{"compound": "Ta4IrCu3", "space_group": "Pmmm", "system": "+2.25% uniaxial strain along [010]", "method": "PBEsol", "density of electronic states g(E) within roughly 0.2 eV on either side of the Fermi level [states/eV per atom]": 0.725, "ΔE vs. the undeformed cell [meV atom⁻¹]": 2.372, "uniaxial stress σ (positive in tension) [GPa]": 2.526}
{"compound": "Cu7Fe", "space_group": "#225", "system": "lattice fixed to that of FeIr7", "method": "BEEF-vdW", "net magnetization [μB per atom]": 0.36}
{"compound": "Y2FeAu", "space_group": "P4/mmm", "system": "+1.5% biaxial strain in the (001) plane", "method": "PBEsol", "remark": "doubtful", "magnetocrystalline anisotropy per atom (positive favours an easy axis over an easy plane) [meV atom⁻¹]": -0.215, "magnetocrystalline anisotropy energy density (positive for an easy axis) [MJ/m³]": -1.675, "ΔE vs. the undeformed cell [meV atom⁻¹]": 2.278}
{"compound": "Cd3Mg2SeSTe3", "space_group": "#20", "method": "TPSSh", "theoretical band gap [eV]": 1.95}
{"compound": "NbTaSc2O8", "space_group": "#30", "system": "(001) biaxial strain, ε∥ = +2.4%, ε⊥ = 0", "method": "MACE-MPA-0 (machine-learned potential)", "ΔE vs. the undeformed cell [meV atom⁻¹]": 17.68, "average in-plane stress (σxx + σyy)/2 (tensile > 0) [GPa]": 9.421}
{"compound": "CsRbNaYCl6", "space_group": "F-43m", "method": "LDA", "V/N [Å³/atom]": 27.3}
{"compound": "LaTaN2O", "space_group": "Fmmm", "system": "+0.75% biaxial strain in the (001) plane", "experimental value": "unstrained LaTaN2O (phase not stated): optical gap = 2.0 eV (powder, diffuse reflectance onset)", "method": "mBJ", "theoretical band gap [eV]": 1.33}
{"compound": "Pd3Al", "space_group": "Fm-3m", "method": "MEAM (force field)", "energy difference ΔE with respect to the Pm-3m phase [meV atom⁻¹]": 37.99}
{"compound": "PbCu2Te3", "space_group": "#44", "system": "external pressure of 2 GPa", "method": "PBEsol", "density of electronic states g(E) within roughly 0.2 eV on either side of the Fermi level [states/eV per atom]": 0.509, "Hill shear modulus [GPa]": 12.76, "VRH Young's modulus [GPa]": 35.72, "νH": 0.400, "longitudinal acoustic velocity (polycrystalline average) [km/s]": 3.283, "speed of sound (shear waves, polycrystal) [km/s]": 1.339}
{"compound": "C5H5BrIN", "space_group": "#11", "method": "HSE06+D3", "theoretical minimum direct energy gap [eV]": 3.163}
{"compound": "AgYO3", "space_group": "#167", "method": "r²SCAN", "n(589 nm)": 1.576, "n(193 nm)": 2.319, "Im(ñ) at 193 nm": 0.805}
{"compound": "NiPtBi2O8", "space_group": "P2/m", "method": "optPBE-vdW", "remark": "doubtful: it includes the strain energy of another functional's geometry", "formation energy [eV atom⁻¹]": -0.88}
{"compound": "Pt4SnS7Se3", "space_group": "#156", "method": "rev-vdW-DF2", "theoretical band gap [eV]": 0.00}
{"compound": "zinc-blende magnesium selenide", "system": "(001) biaxial strain, ε∥ = +3%, ε⊥ = 0", "method": "mTASK", "50th-percentile optical transition energy [eV]": 9.241}
{"compound": "K2CuAuI6", "space_group": "I4/mmm", "method": "AM05", "directionally averaged hole effective mass (harmonic mean) [m0]": 0.324, "50th-percentile optical transition energy [eV]": 1.290}
{"compound": "ScMg3AlO6", "space_group": "R3m", "method": "MACE-MPA-0 (machine-learned potential)", "B0 [GPa]": 145}
{"compound": "hemusite (MoSnCu6S8)", "system": "external pressure of 2 GPa", "method": "LC-ωPBE", "theoretical band gap [eV]": 6.43}
{"compound": "NiPd2Fe8Mn", "space_group": "#25", "method": "PBEsol", "remark": "doubtful", "net magnetization [μB per atom]": 1.32}
{"compound": "In2PdRh", "space_group": "#123", "system": "P4/mmm starting geometry (form 1)", "method": "HISS", "theoretical band gap [eV]": 0.00}
{"compound": "Ga3Cu4MgCa2", "space_group": "#115", "method": "PET-OMat-S (machine-learned potential)", "B0 [GPa]": 62}
{"compound": "TiSnO3", "space_group": "#38", "system": "lattice fixed to that of GeTiO3", "method": "r²SCAN", "theoretical minimum direct energy gap [eV]": 2.072}
{"compound": "GeBi2S2Te2", "space_group": "#25", "method": "HSE06", "formation energy [eV atom⁻¹]": -0.11}
{"compound": "TiVN2", "space_group": "C2/m", "system": "+1.5% uniaxial strain along [001]", "method": "CHGNet 0.3.0 (machine-learned potential)", "V/N [Å³/atom]": 9.3}
{"compound": "Mg4Zr3TiO12", "space_group": "P4/mmm", "system": "at 2 GPa", "method": "HSE06", "theoretical minimum direct energy gap [eV]": 2.071}